Calculated properties

Within transition-state theory on rev-vdW-DF2//r2SCAN+rVV10, the reaction Mo(CO)6 → MoC6O6* (in which the surface's Si-O bond parts) on SiO2 (amorphous, dried, strained exposed Si, 1.4 free OH/nm²) (1.45 nm² cell, gas at 10 Pa) (remark: this method missed its lab check on sticking probabilities; one patch of a glass that a learned potential made; the product can fall back, so it assumes a further step that takes 1 s; the slab has a lower form; with estimated vibrations) is found to have a log10 of the net rate per site in s⁻¹, ignoring competing reactions (150 °C) of -12.6, a log10 of the net rate per site in s⁻¹, ignoring competing reactions (250 °C) of -12.6, a log10 of the net rate per site in s⁻¹, ignoring competing reactions (350 °C) of -12.7 and a log10 of the net rate per site in s⁻¹, ignoring competing reactions (450 °C) of -12.7.